| Formula | Case | Functional | Distance between the chromium and fluorine atoms [Å] |
|---|---|---|---|
| gaseous CrF⁻ | quintet, anion of: chromium monofluoride | ωB97X-D3(BJ) | 1.853 |